## SrTl3, (111) film, about 8 Å thick, with Ca for the outermost Sr
HSE results
work function φ: 3.5 eV

## LaYO<sub>4</sub> (Cm), (010) facet, 5.9 Å thick film
GGA-PBEsol results
γ<sub>surf</sub>: 1.1 J m⁻²

## Hf<sub>5</sub>NbRu<sub>4</sub> (P4/mmm), (110) facet, 9.1 Å thick film
r²SCAN results
average DOS within approximately ±0.2 eV of the Fermi level: 0.616 states/eV per atom

## Mg<sub>3</sub>Pb<sub>4</sub>S<sub>3</sub>Se<sub>4</sub> (R3m)
GGA-PBEsol results
enthalpy of formation: -0.8 eV atom⁻¹

## Hf2ZrIrAu2Al3 (Amm2)
MS1 results
average DOS within approximately ±0.4 eV of the Fermi level: 0.520 states/eV per atom

## WRuNiSi<sub>3</sub> (R3m), (11-20) facet, 3.9 Å thick film
BEEF-vdW results
work function φ: 5.0 eV

## SnSi<sub>4</sub>C (Imm2), (100) facet, 7.1 Å thick film
PBEsol+D3 results
calculated VBM–CBM gap: 0.0 eV

## Hf<sub>4</sub>C<sub>2</sub>AsSe (P-6m2), (11-20) facet, 8.5 Å thick film
GGA-PBEsol results
γ<sub>surf</sub>: 2.3 J m⁻²